When a surface Ru atom (bonded to 9 Ru, and to N of the adsorbate; 1.1 Å below the adsorbate-free surface's top heavy atom; one of 2 alike) beside intact adsorbed Sn(NMe2)4 on Ru(0001)-(2×2) with 0.25 ML of O in hcp sites (coverage 0.99 per nm²) is calculated with RPBE ΔSCF on r2SCAN+rVV10 geometries (remark: its lab check passed, but had no case like this; at best metastable, as a reacted form is lower; a bond of the surface opens), the Ru 3d5/2 binding energy (referenced to the Fermi level, calibrated to one measured line) is 279.80 eV and the XPS chemical shift of Ru 3d5/2 from the substrate component is -0.20 eV.